With DFT-r2SCAN, we obtain for Ge2BiSbTe5 (Cm, #8) (remark: doubtful: it includes the strain energy of another functional's geometry) a mixing energy relative to Ge2Sb2Te5 and Ge2Bi2Te5 in the Cm structure of 0.864 meV/atom.